{"formula": "rhombohedral In3GaAs3Sb", "sg": "R3m", "xc": "HSE06", "computed maximum bandgap in the neighbourhood of the Fermi energy [eV]": 0.342, "computed E_gap (HOMO-LUMO) [eV]": 0.342}
{"formula": "CdHg4As2I4", "sg": "P21", "case": "neutral Hg vacancy (site 4 of 4), 44-atom cell", "xc": "DD-RSH-CAM", "computed maximum bandgap in the neighbourhood of the Fermi energy [eV]": 1.408, "computed E_gap (HOMO-LUMO) [eV]": 0.392}
{"formula": "GaBPSb", "sg": "P3m1", "case": "neutral Sb vacancy, 36-atom cell", "xc": "DD-RSH-CAM", "remark": "doubtful", "computed maximum bandgap in the neighbourhood of the Fermi energy [eV]": 0.539, "computed E_gap (HOMO-LUMO) [eV]": 0.539}
{"formula": "NiTa2O6", "sg": "P42/mnm", "case": "In substituting for Ta, 1 in 8", "xc": "DD-RSH-CAM", "computed maximum bandgap in the neighbourhood of the Fermi energy [eV]": 2.838, "computed E_gap (HOMO-LUMO) [eV]": 1.573, "net spin magnetisation per cell [μB]": 6, "max. atomic spin moment ms [μB]": 1.846}